First-principles data

- Ge₂NiTi₂ (Pmn2₁, #31): r2SCAN meta-GGA (remark: the magnetic order is undecided) magnetic moment 0.01 μB/atom
- As₂BaCoZn (I-4m2, #119): r2SCAN meta-GGA magnetic moment 0.00 μB/atom
- Cu₅O₁₀V₂ (P2₁/c, #14): r2SCAN+U (remark: not an altermagnet) spin polarisation of a current along its best direction 0.00 %, largest altermagnetic splitting 0.00 eV, mean altermagnetic splitting 0.000 eV
- Mn₂Na₃P₃ (Pmma, #51): r2SCAN meta-GGA density 2.93 g/cm³, energy above competing phases 141 meV/atom, cohesive energy 3.00 eV/atom
- Mn₃S₅Zr (C2/m, #12): r2SCAN+rVV10 density 4.31 g/cm³, energy above competing phases 17 meV/atom, cohesive energy 4.84 eV/atom
- YV6W (P21/m): r2SCAN meta-GGA density 7.23 g/cm³, energy above competing phases 59 meV/atom, cohesive energy 4.98 eV/atom, states at Fermi level 1.21 per eV per atom
- HfFe4P2 (P42/mnm): r2SCAN meta-GGA volume 12.6 Å³/atom
- Cr₂MgTe₅Zr (Pmn2₁, #31): r2SCAN+rVV10 theoretical band gap 0.00 eV
- O₁₀Y₆ (C2/m, #12): r2SCANh magnetic moment 0.00 μB/atom
- CsFr₂Sb (Fm-3m, #225): r2SCAN+rVV10 magnetic moment 0.00 μB/atom
- Mn₂Rh₂S₅ (P3m1, #156): r2SCAN+U magnetic moment 0.00 μB/atom
- Cl₆Fe₂Ni (P-3m1, #164): r2SCAN+U+rVV10 (remark: the magnetic order is undecided) magnetic moment 0.00 μB/atom
- Bi₂MgSe₅Sr (Pnma, #62), no spin: r2SCAN meta-GGA formation energy -1.06 eV/atom
- Cr₃Mg₂MoTe₈ (R-3m, #166): r2SCAN+rVV10 density 5.57 g/cm³, energy above competing phases 67 meV/atom, cohesive energy 3.44 eV/atom
- Cs10CrAs14O4I2 (P1), start: HSE06: GW (G₀W₀@HSE06) theoretical band gap 2.51 eV
- Mn4C (Pm-3m): r2SCAN meta-GGA bulk modulus 102 GPa